Calculated properties

TaWS₄ [P-6m2]
functional: optB88-vdW
average DOS within approximately ±0.4 eV of the Fermi level: 0.349 states/eV per atom

RbCuO [I4/mmm]
functional: PBE
computed largest Eg near the Fermi energy: 1.290 eV
computed E_gap (HOMO-LUMO): 1.290 eV